First-principles data

Ca3SO5 (space group Imm2, no. 44)
functional: HSE
remark: doubtful: the cell and its end members may not have kept one structure
energy of mixing from CaO2 and CaS2 in the Immm structure: -14.92 meV/atom